Simulation summary

| crystal | space group | case | functional | remark | result | lab value |
|---|---|---|---|---|---|---|
| ordered CaIn2.5Ga0.5 | I4/mmm, #139 | lead at the indium position (next to 4 Ca, 2 Ga and 6 In), 1 in 20 | MACE-MPA-0 (machine-learned potential) | - | substitutional energy 0.05 eV | - |
| (100) GdPdSb2 surface | P4/nmm, #129 | 8.8 Å film | HSE06 | - | work function φ 3.95 eV | - |
| Cs2Al2P2S | C2/m | (010) surface, 7.9 Å film | LDA | - | ionisation energy 3.97 eV | - |
| W3MoS6Se2 | P-6m2, #187 | neutral selenium monovacancy, 36-atom cell, from the pure elements | r2SCAN+rVV10 | - | defect formation enthalpy ΔH_f 2.80 eV | - |
| Ti2AlC MAX phase | P63/mmc, #194 | lead at the titanium position, 1 in 16 | PBEsol | - | electronic density of states near the Fermi level (within about 0.4 eV) 0.400 states/eV per atom | - |
| LaCoO3 (lanthanum cobalt oxide) | Pnma, #62 | (100) facet, 5.3 Å film | r2SCAN | - | ionisation energy 4.79 eV | - |
| MgC2 (magnesium acetylide) | P42/mnm, #136 | tellurium at the magnesium position, 6.25% Te | r2SCAN | - | a 3.982 Å; c-axis length 4.920 Å; avg. dopant–NN distance (2 neighbors) 2.298 Å; relative change in mean atomic volume 2.536 % | - |
| SnS (tin(II) sulfide) | P4/nmm, #129 | (001) facet, 11.8 Å film | PBEsol | - | E_vac − E_CBM 3.45 eV | SnS (Pnma): electron affinity 3.65 eV (single crystal, 300 K, XPS and IPES) |
| SrAl2Te4 | - | film, in (100) orientation,, about 12 Å thick (on the ordered crystal's own axes), with S for the outermost Te | TASK | - | ionisation energy 5.56 eV | - |
| Ti2Al3 | - | film, in (100) orientation,, about 8 Å thick ({110} on the underlying cubic axes), with Ge for the outermost Al | HSE06 | - | electronic density of states near the Fermi level (within about 0.2 eV) 0.461 states/eV per atom | - |
| ordered Hf0.4Zr0.6C | C2/m, #12 | - | PBEsol | without LO-TO splitting | highest phonon wavenumber at q = 0 (without LO–TO splitting) 649 cm-1 | - |
| (101) ordered Ta0.5Nb0.5C surface | I41/amd, #141 | 4.0 Å film | PBEsol+DMFT | - | calculated band gap E_g 0.00 eV | - |